## Bi₂Zn₂CaBaH₂ (Pm, no. 6), periodic 2/2 multilayer
HSE06 hybrid DFT results
theoretical energy gap: 1.02 eV

## Ti₂CaSrO₆ (P4/mmm, no. 123), periodic 2/2 multilayer
rigid-ion Morse (force field) results
cell volume per atom: 11.7 Å^3/atom

## In₄CuNiCo₂ (Pmm2, no. 25)
AM05 results
density of states within about 0.4 eV of the Fermi energy: 0.630 states/eV per atom
spin polarization near E_F: -9.19 %
maximum local spin moment: 0.361 Bohr magnetons

## Cu₂NaKTe₂ (P3̄m1, no. 164)
PET-OMAD-S (machine-learned potential) results
cell volume per atom: 25.6 Å^3/atom

## SnPtSrSiGe (P4mm, no. 99), periodic 2/2 multilayer
HSEsol results
cell volume per atom: 21.0 Å^3/atom

## WVC₂ (Imm2, no. 44)
PBEsol+DMFT results
largest lasting magnetic moment of any d shell in the paramagnetic regime: 0.235 Bohr magnetons
largest instantaneous d-shell magnetic moment: 1.746 Bohr magnetons
mass enhancement factor: 1.162

## V₂CSn MAX phase (P6₃/mmc, no. 194)
r2SCAN meta-GGA results
formation energy from the elements: -0.41 eV per atom

## Ga₄LaMg (F4̄3m, no. 216)
r2SCAN+SOC results
density of states within about 0.4 eV of the Fermi energy: 0.646 states/eV per atom